Computed values

Ti2CdN2 (space group P4mm); RPBE; DOS within ~0.2 eV of E_F 0.542 states/eV per atom
Ti2InC (space group P63/mmc), +1.5% biaxial strain in the (11-20) plane; PBEsol; volume 15.0 Å³ per atom